When the reaction MoH2Cp2* → MoHCp2* + H* on Mo(110) precovered with 11.4 NH per nm² (1.75 nm² cell) is calculated with r2SCAN+rVV10//rev-vdW-DF2 (remark: the same calculation in rev-vdW-DF2 missed its lab check on clean surfaces' barriers; it binds differently on the clean surface), the E_TS(covered) − E_TS(clean), both relative to the gas phase is 5.47 eV.
When the loss of one O atom from adsorbed RuO4 to the Ru(0001) surface, leaving RuO3* and O*, at a NH precoverage of 7.9 per nm² (in-plane cell area 1.02 nm²) is calculated with rev-vdW-DF2 (remark: this method missed its lab check on clean surfaces' barriers; the layer rearranges into a higher form than its reference, and a lower one may exist; the clean surface's value is doubtful), the E_TS(covered) − E_TS(clean), both relative to the gas phase is 1.09 eV.